* Al4CuRh3 [P4/mmm]: hybrid DFT (HSE06) elastic tensor component C33 268.2 GPa, elastic tensor component C44 119.0 GPa, Poisson's ratio νH in the Hill approximation 0.261, aggregate compressional wave velocity VP 6.558 km/s, vt (polycrystal) 3.731 km/s, elastic-constant Debye temperature TD 523.6 K
* LuSrSb [I4/mmm]: MACE-MPA-0 (machine-learned potential) formation energy -0.79 eV/atom
* CaGeAs2O8 [C2/m]: DFT (r2SCAN) (remark: doubtful) orientationally averaged effective hole mass (harmonic average) 1.938 m₀
* Zn3Cd3S2Se4 [P3m1]: DFT (PBEsol) elastic-constant Debye temperature TD 229.4 K
* VNbO5 [P2_1/m]: HSE06+D3(BJ) (remark: doubtful: it includes the strain energy of another functional's geometry) alloy formation enthalpy from the P21/m parent compounds V2O5 and Nb2O5 39.44 meV per atom
* Al4In2P3As3 [P3m1], +1% biaxial strain in the (0001) plane: DFT (r2SCAN) (remark: without LO-TO splitting) highest Γ-point phonon frequency 455 cm⁻¹
* SrCdAgSn2 [I-4m2]: hybrid DFT (HSE06) (remark: doubtful: it includes the strain energy of another functional's geometry) formation energy -0.39 eV/atom
* TiCu4Te4 [I-42m], at 8 GPa: hybrid DFT (HSE06) calculated energy gap 1.46 eV